DFT results

Calculations on Hf6PdIn2 [P-62m] with r²SCAN yield a CIELAB lightness L* of 77, an a* coordinate in CIELAB color space of -2, a yellowness (b*) of 1 and a chroma (C*ab) of 2. With r²SCAN, we obtain for monoclinic Ag8In2Zn3 [P2/m, no. 10] a CIELAB lightness L* of 91, an a* coordinate in CIELAB color space of 0.00, a yellowness (b*) of 1 and a chroma (C*ab) of 1. Calculations on monoclinic CuGa3Hf2 [Cm, no. 8] with r²SCAN yield a CIELAB lightness L* of 74, an a* coordinate in CIELAB color space of 2, a yellowness (b*) of -2 and a chroma (C*ab) of 3. With r2SCAN+rVV10, we obtain for CuPt-ordered InSb0.5As0.5 a CIELAB lightness L* of 69, an a* coordinate in CIELAB color space of 3, a yellowness (b*) of 2 and a chroma (C*ab) of 4. Calculations on rhombohedral Ag3Mg4Zn [R-3m, no. 166] with r²SCAN yield a CIELAB lightness L* of 94, an a* coordinate in CIELAB color space of -1, a yellowness (b*) of -1 and a chroma (C*ab) of 1. Calculations on hexagonal La2Ni12P7 [P-6, no. 174] with r²SCAN yield a CIELAB lightness L* of 72, an a* coordinate in CIELAB color space of 3, a yellowness (b*) of 5 and a chroma (C*ab) of 6. Calculations on rhombohedral ordered Ca2Mg0.5Zn0.5In [R-3m, no. 166] with r²SCAN yield a CIELAB lightness L* of 80, an a* coordinate in CIELAB color space of -6, a yellowness (b*) of -3 and a chroma (C*ab) of 7. Calculations on orthorhombic AlGa2Y6 [Immm, no. 71] with r²SCAN yield a CIELAB lightness L* of 77, an a* coordinate in CIELAB color space of 1, a yellowness (b*) of 4 and a chroma (C*ab) of 4. With r2SCAN+rVV10, we obtain for cubic AgTe2 [Pa-3, no. 205] a CIELAB lightness L* of 71, an a* coordinate in CIELAB color space of -7, a yellowness (b*) of 8 and a chroma (C*ab) of 11. Calculations on orthorhombic FeMn3 [Cmcm, no. 63] with r²SCAN yield a CIELAB lightness L* of 80, an a* coordinate in CIELAB color space of 1, a yellowness (b*) of 0.00 and a chroma (C*ab) of 1. With r²SCAN, we obtain for CaInGa3 [Pmn21] a CIELAB lightness L* of 86, an a* coordinate in CIELAB color space of -2, a yellowness (b*) of 2 and a chroma (C*ab) of 3. With r²SCAN, we obtain for tetragonal AuMg5Pt4 [P4/mmm, no. 123] a CIELAB lightness L* of 86, an a* coordinate in CIELAB color space of 0.00, a yellowness (b*) of 3 and a chroma (C*ab) of 3. Calculations on La2MgHf [P4/mmm] with r²SCAN yield a CIELAB lightness L* of 86, an a* coordinate in CIELAB color space of 0.00, a yellowness (b*) of 5 and a chroma (C*ab) of 5. With r²SCAN, we obtain for tetragonal Ag3Ba2Sn5 [P-4m2, no. 115] a CIELAB lightness L* of 82, an a* coordinate in CIELAB color space of 1, a yellowness (b*) of 1 and a chroma (C*ab) of 1. Calculations on RhTaO4 [Cmmm] with r²SCAN yield a CIELAB lightness L* of 57, an a* coordinate in CIELAB color space of 0.00, a yellowness (b*) of -4 and a chroma (C*ab) of 4. With r²SCAN, we obtain for tetragonal Mg2RuY2 [I4/mmm, no. 139] a CIELAB lightness L* of 81, an a* coordinate in CIELAB color space of 0.00, a yellowness (b*) of 2 and a chroma (C*ab) of 2. With r²SCAN, we obtain for orthorhombic AlCLaRu2 [Cmcm, no. 63] a CIELAB lightness L* of 77, an a* coordinate in CIELAB color space of 2, a yellowness (b*) of 2 and a chroma (C*ab) of 2. Calculations on tetragonal AuSe2Sn3 [I4/mmm, no. 139] with r2SCAN+rVV10 yield a CIELAB lightness L* of 83, an a* coordinate in CIELAB color space of 2, a yellowness (b*) of 5 and a chroma (C*ab) of 5. Calculations on VCrCoSi [F-43m] with r²SCAN yield a CIELAB lightness L* of 78, an a* coordinate in CIELAB color space of 1, a yellowness (b*) of -13 and a chroma (C*ab) of 13. With r²SCAN, we obtain for hcp Er a CIELAB lightness L* of 78, an a* coordinate in CIELAB color space of -2, a yellowness (b*) of 0.00 and a chroma (C*ab) of 2. With r²SCAN, we obtain for tetragonal CuMnPd2 [I4/mmm, no. 139] a CIELAB lightness L* of 83, an a* coordinate in CIELAB color space of 1, a yellowness (b*) of -2 and a chroma (C*ab) of 2. Calculations on tetragonal AuMoPd2 [P4/mmm, no. 123] with r²SCAN yield a CIELAB lightness L* of 80, an a* coordinate in CIELAB color space of -1, a yellowness (b*) of -3 and a chroma (C*ab) of 3. With r²SCAN, we obtain for orthorhombic Au3Cu4Zn [Immm, no. 71] a CIELAB lightness L* of 86, an a* coordinate in CIELAB color space of 2, a yellowness (b*) of 14 and a chroma (C*ab) of 14. Calculations on monoclinic Pt2S6Sb [C2/m, no. 12] with r2SCAN+rVV10 yield a CIELAB lightness L* of 69, an a* coordinate in CIELAB color space of 0.00, a yellowness (b*) of -6 and a chroma (C*ab) of 6.